Simulation summary

- SnMg<sub>4</sub>Te<sub>5</sub> in Imm2: GGA-PBEsol electron effective mass 0.63 electron masses